Simulation summary

Compound & Symmetry & Case & Theory & Remark & Result \\
\hline
Ti4CN & I-4m2 & - & r2SCAN+SOC & - & density of states within about 0.2 eV of the Fermi level 0.478 states/eV per atom \\
Mg2Be2SeTe3 & R3m & - & DFT-PBEsol & - & static dielectric constant 8.5 \\
LuAg2In & Fm-3m & on the lattice of ScAg2In & DFT-r2SCAN & - & resistivity at 300 K 15.4 μΩ cm \\
GdZn2Al2 & I4/mmm & - & DFT-HSE06 & - & density of states within about 0.2 eV of the Fermi level 0.209 states/eV per atom; spin polarisation near the Fermi level -24.00 %; shear modulus (Hill average) 53.07 GPa; Young's modulus (Hill average) 130.9 GPa; elastic constant C11 146.9 GPa; elastic constant C12 34.64 GPa \\
ZrSe & P63/mmc & - & rev-vdW-DF2 & - & calculated band gap 0.00 eV \\
In2NiCo & P4/mmm & - & DFT-HSE06 & doubtful: the cell isn't fully relaxed & calculated band gap 0.00 eV \\
FeAlGe & P4/nmm & - & DFT-r2SCAN & - & lattice constant a 3.941 Å; lattice constant c 5.443 Å; density 6.107 g/cm³; mean distance to the nearest neighbour 2.438 Å; shortest distance from Fe to its first shell of neighbours 2.424 Å; longest distance from Fe to its first shell of neighbours 2.787 Å \\
RhPt3 & I4/mmm & - & DFT-HSE06 & - & density of states within about 0.2 eV of the Fermi level 1.292 states/eV per atom; mean Fermi velocity 4.000 10⁵ m/s \\